First-principles data

Formula	Symmetry	Theory	Mass density [g/cm3]	Average nearest-neighbor distance [Å]	Cell parameter a [Å]	c-axis length [Å]	Sb-site bond length averaged over the 5 nearest neighbours [Å]
Pd2BaPSb	P4mm	PBEsol	7.399	2.676	4.331	6.018	2.717